{"formula": "AuLi₄Br₅", "sg": "R3m", "xc": "PBEsol", "volume [Å³ per atom]": 25.4}
{"formula": "Al₂InP₂As", "sg": "I-4m2", "case": "uniaxially strained by -2.4% along [110]", "xc": "HSEsol", "calculated band gap [eV]": 1.86}
{"formula": "ordered Ga₀.₆Al₀.₄P₀.₂Sb₀.₈", "sg": "R3m", "xc": "PBEsol", "lowest optical phonon at the zone centre (negative if imaginary) [cm⁻¹]": 33.19}
{"formula": "lime (CaO)", "case": "biaxially strained by +2% in the (110) plane", "lab value": "unstrained CaO (NaCl type, Fm-3m): band gap = 7.0 eV (approximate value)", "xc": "PBEsol0", "calculated band gap [eV]": 5.89}
{"formula": "Ba2AgP", "sg": "R-3m", "xc": "HLE16", "hole mass (harmonic mean over directions) [m_e]": 0.927}
{"formula": "AlGa₂BSb₄", "sg": "P3m1", "case": "biaxially strained by -2% in the (0001) plane", "xc": "HSE06", "density of states within about 0.2 eV of the Fermi level [states/eV per atom]": 0.017, "energy relative to the unstrained cell [meV/atom]": 9.306, "mean in-plane stress, positive in tension [GPa]": -2.940}
{"formula": "Co₂MnMg", "sg": "P4/mmm", "xc": "PET-OMat-S (machine-learned potential)", "lowest optical phonon at the zone centre (negative if imaginary) [cm⁻¹]": 191.0}
{"formula": "Al₃RuNb₂", "sg": "P6₃/mmc", "xc": "PBEsol", "remark": "without LO-TO splitting", "highest zone-center phonon [cm⁻¹]": 524}